Simulation summary

[r2SCAN on r2SCAN+rVV10 geometries] unpassivated germanium (100) in the p(2×2) tilted-dimer structure, C atom (bonded to 2 C and F; one of 2 alike) of intact adsorbed hexafluorobutadiene, coverage 0.78 per nm²: Bader charge of C (ground state) = 0.51 e
[r2SCAN on r2SCAN+rVV10 geometries] Ru(0001) with one fcc-bound H atom per top-layer Ru atom, C atom (in a molecule with no bond to the surface; bonded to 3 H and Si; one of 3 alike) of intact adsorbed trimethyl(pyrrolidino)silane, coverage 0.99 per nm²: Bader charge of C (ground state) = -0.70 e, range of the initial-state C 1s shifts over the like atoms (highest less lowest) = 0.05 eV
[r2SCAN on r2SCAN+rVV10 geometries] bare β-Si3N4(0001), C atom (bonded to 3 H and C; 1.9 Å above the adsorbate-free surface's top heavy atom; one of 2 alike) of intact adsorbed SiH3(NiPr2), coverage 0.67 per nm² (remark: the surface is metastable, as it has a lower form; at best metastable, as a reacted form is lower): Bader charge of C (ground state) = -0.13 e, Bader charge of C (with the core hole, counting its charge) = -1.18 e, adsorbate's gain of Bader electrons with the core hole (which overstates the charge transfer) = 0.17, range of the initial-state C 1s shifts over the like atoms (highest less lowest) = 0.06 eV
[r2SCAN on r2SCAN+rVV10 geometries] adsorbate-free W (110) facet, C atom (in CF; bonded to F, and to 4 W of the surface) of reacted CF3 (split into CF (on W) and 2 × F (on W)), coverage 0.88 per nm² (remark: other products may be lower): Bader charge of C (ground state) = -0.41 e, Bader charge of C (with the core hole, counting its charge) = -0.74 e, adsorbate's gain of Bader electrons with the core hole (which overstates the charge transfer) = 1.07
[r2SCAN on r2SCAN+rVV10 geometries] adsorbate-free Pt (111) facet, C atom (in C6H14NSi; bonded to H, N and 2 C; one of 2 alike) of reacted SiH3(NiPr2) (split into C6H14NSi (on Pt) and 3 × H (on Pt)), coverage 0.94 per nm² (remark: other products may be lower): Bader charge of C (ground state) = 0.38 e, range of the initial-state C 1s shifts over the like atoms (highest less lowest) = 0.06 eV
[r2SCAN on r2SCAN+rVV10 geometries] monoclinic ZrO2(-111) hydroxylated to 4.5 bridged OH groups/nm², C atom (bonded to 3 H and Si; one of 3 alike) of intact adsorbed SiHMe3, coverage 0.75 per nm²: Bader charge of C (ground state) = -0.77 e, Bader charge of C (with the core hole, counting its charge) = -1.40 e, adsorbate's gain of Bader electrons with the core hole (which overstates the charge transfer) = 0.07, range of the initial-state C 1s shifts over the like atoms (highest less lowest) = 0.08 eV
[r2SCAN on r2SCAN+rVV10 geometries] Si(100)-(2×1):H,NH2 with one of each on every dimer and all NH2 along the same edge of the row, C atom (bonded to 3 H and Al; one of 2 alike) of intact adsorbed AlMe2(OiPr), coverage 0.85 per nm²: Bader charge of C (ground state) = -0.68 e, Bader charge of C (with the core hole, counting its charge) = -1.35 e, adsorbate's gain of Bader electrons with the core hole (which overstates the charge transfer) = 0.07
[r2SCAN on r2SCAN+rVV10 geometries] α-cristobalite SiO2(101) with 2.4 OSiMe3 and 2.4 OH per nm², C atom (in a molecule with no bond to the surface; bonded to 3 H and O; one of 3 alike) of intact adsorbed SiPh(OMe)3, coverage 0.61 per nm² (remark: one of several forms of this termination): Bader charge of C (ground state) = 0.53 e, Bader charge of C (with the core hole, counting its charge) = -0.57 e, adsorbate's gain of Bader electrons with the core hole (which overstates the charge transfer) = 0.06, range of the initial-state C 1s shifts over the like atoms (highest less lowest) = 0.23 eV
[r²SCAN] 4H-silicon carbide (No. 186), complex formed by a C-on-Si antisite and P replacing Si, 4H polytype, charge -1, on the Si site with 4 C at 1.88 to 1.89 Å, atom: C with 1 P at 1.70 Å and 2 Si at 1.81 to 1.82 Å, 1.7 Å from the defect: Bader charge of C (ground state) = -2.46 e, change in the Bader charge of C (from the perfect crystal) = 0.27 e
[r2SCAN on r2SCAN+rVV10 geometries] hydroxylated (-111) surface of monoclinic HfO2 with 2.3 terminal and 2.3 bridging OH groups per nm², C atom (in C6H14O3V; bonded to 3 H and C; one of 4 alike) of the adsorbed product of the step O-H* + VO(OiPr)3 → O-VO(OiPr)2* + iPrOH, coverage 0.76 per nm² (remark: the product may have lower forms): Bader charge of C (ground state) = 0.07 e, Bader charge of C (with the core hole, counting its charge) = -1.10 e, adsorbate's gain of Bader electrons with the core hole (which overstates the charge transfer) = 0.15, range of the initial-state C 1s shifts over the like atoms (highest less lowest) = 0.09 eV
[r2SCAN on r2SCAN+rVV10 geometries] adsorbate-free Co (0001) facet, C atom (bonded to 3 H and C) of intact adsorbed BuOH, coverage 1.19 per nm²: Bader charge of C (ground state) = 0.02 e
[r²SCAN] MoSi2 (I4/mmm), cleavage through a sheet of interstitial C in the (001) plane, C11b structure, 2.44 C per nm² or 1 per 4 primitive cells of the plane, neutral cell, cut between atomic planes 1.33 Å apart, with Si outermost on both sides, with C on the relaxed surface after cleaving: Bader charge of C = -2.16 e, shortest C-Si distance = 1.768 Å, height of C above the outermost host atom = 0.25 Å
[r2SCAN on r2SCAN+rVV10 geometries] clean (10-10)-oriented AlN surface, C atom (bonded to 3 H and C; 2.5 Å above the adsorbate-free surface's top heavy atom) of intact adsorbed AlEt3, coverage 1.08 per nm² (remark: partly dissociated, with a bond stretched by over 18%; at best metastable, as a reacted form is lower): Bader charge of C (ground state) = -0.04 e, Bader charge of C (with the core hole, counting its charge) = -1.12 e, adsorbate's gain of Bader electrons with the core hole (which overstates the charge transfer) = 0.15
[r2SCAN on r2SCAN+rVV10 geometries] adsorbate-free Mo (110) facet, C atom (bonded to 3 H and C; one of 4 alike) of intact adsorbed Zr(NEtMe)4, coverage 0.65 per nm²: Bader charge of C (ground state) = -0.04 e, range of the initial-state C 1s shifts over the like atoms (highest less lowest) = 0.22 eV
[r2SCAN on r2SCAN+rVV10 geometries] adsorbate-free Ti (0001) facet, C atom (in C6H5CoO; bonded to O and Co, and to 3 Ti of the surface) of the adsorbed product of the step CoCp(CO)2 → Co(C5H5)(CO)* + CO*, coverage 0.84 per nm² (remark: the product may have lower forms): Bader charge of C (ground state) = -0.55 e, Bader charge of C (with the core hole, counting its charge) = -0.86 e, adsorbate's gain of Bader electrons with the core hole (which overstates the charge transfer) = 0.90
[r2SCAN on r2SCAN+rVV10 geometries] bare Pnma-NiSi(010) (shortest cell edge along b), C atom (bonded to 3 H and C; one of 3 alike) of intact adsorbed tBuOH, coverage 0.89 per nm² (remark: the thin slab distorts; the surface is metastable, as it has a lower form): Bader charge of C (ground state) = -0.01 e, range of the initial-state C 1s shifts over the like atoms (highest less lowest) = 0.18 eV
[r2SCAN on r2SCAN+rVV10 geometries] hydroxylated (0001) surface of wurtzite ZnO with 5.6 bridging OH groups per nm², C atom (bonded to 3 F and C; one of 2 alike) of intact adsorbed hexafluoroacetylacetone (enol), coverage 0.92 per nm² (remark: the slab has an unscreened polarization field; a bond of the surface opens): Bader charge of C (ground state) = 1.81 e, Bader charge of C (with the core hole, counting its charge) = 0.91 e, adsorbate's gain of Bader electrons with the core hole (which overstates the charge transfer) = 0.21, range of the initial-state C 1s shifts over the like atoms (highest less lowest) = 0.34 eV
[r2SCAN on r2SCAN+rVV10 geometries] adsorbate-free Ir (111) facet, C atom (bonded to 3 H and Si; one of 3 alike) of intact adsorbed SiMe3(OH), coverage 0.98 per nm²: Bader charge of C (ground state) = -0.68 e, Bader charge of C (with the core hole, counting its charge) = -1.44 e, adsorbate's gain of Bader electrons with the core hole (which overstates the charge transfer) = 0.27, range of the initial-state C 1s shifts over the like atoms (highest less lowest) = 0.24 eV
[r²SCAN] tantalum (Ta) (No. 136), C bound to a monovacancy, the lowest of the inequivalent Ta sites, C next to 7 Ta, host Ta displaced off the lattice sites: Bader charge of C = -1.80 e, Bader volume of C = 11.4 Å³
[r2SCAN on r2SCAN+rVV10 geometries] hydroxyl-terminated beta-Ga2O3 (010) surface carrying 5.8 OH/nm² at terminal sites and 5.8 OH/nm² at bridging sites, C atom (in C4H10GaO3; bonded to 2 H, C and Ga; C-C 1.54 Å, C-Ga 1.97 Å) of the adsorbed product of the step O-GaEt2* + O3 → O-GaEt(CH2CH2-OOOH)* (earlier: GaEt3 binds at O-H and loses Et as C2H6), coverage 0.73 per nm² (remark: the product may have lower forms): Bader charge of C (ground state) = -0.30 e, Bader charge of C (with the core hole, counting its charge) = -1.20 e, adsorbate's gain of Bader electrons with the core hole (which overstates the charge transfer) = 0.17
[r2SCAN on r2SCAN+rVV10 geometries] amorphous InGaZnO4 surface with OH at an areal density of 6.9 nm⁻², C atom (in C6H16HfN2; bonded to 2 H, N and C; one of 2 alike) of the adsorbed product of the step O-H* + O-Hf(NEtMe)3* → (O)2Hf(NEtMe)2* + HNEtMe (earlier: Hf(NEtMe)4 binds at O-H and loses NEtMe as HNEtMe), coverage 0.86 per nm² (remark: one small patch, and a learned potential made the glass; the surface is metastable, as it has a lower form; the product may have lower forms): Bader charge of C (ground state) = 0.35 e, Bader charge of C (with the core hole, counting its charge) = -0.79 e, adsorbate's gain of Bader electrons with the core hole (which overstates the charge transfer) = 0.15, range of the initial-state C 1s shifts over the like atoms (highest less lowest) = 0.11 eV
[r2SCAN on r2SCAN+rVV10 geometries] bare Cu(111), C atom (bonded to 3 H and O; C-O 1.40 Å) of intact adsorbed Al(OMe)3, coverage 1.14 per nm²: Bader charge of C (ground state) = 0.58 e, Bader charge of C (with the core hole, counting its charge) = -0.54 e, adsorbate's gain of Bader electrons with the core hole (which overstates the charge transfer) = 0.40
[r2SCAN on r2SCAN+rVV10 geometries] clean (111)-oriented Cu2O surface, C atom (in CH3O3S; bonded to 3 H and S) of reacted MeSO3H (split into CH3O3S (on Cu) and H (on O)), coverage 0.81 per nm² (remark: another termination may be more stable; the surface is metastable, as it has a lower form; includes a rearrangement of the slab; other products may be lower): Bader charge of C (ground state) = -0.15 e
[r2SCAN on r2SCAN+rVV10 geometries] amorphous Ta2O5 surface with OH at an areal density of 4.7 nm⁻², C atom (in C4H10AlO; bonded to H, O and 2 C) of the adsorbed product of the step O-H* + AlMe2(OiPr) → O-AlMe(OiPr)* + CH4, coverage 0.79 per nm² (remark: one small patch, and a learned potential made the glass; the surface is metastable, as it has a lower form; the product may have lower forms): Bader charge of C (ground state) = 0.55 e, Bader charge of C (with the core hole, counting its charge) = -0.55 e, adsorbate's gain of Bader electrons with the core hole (which overstates the charge transfer) = 0.08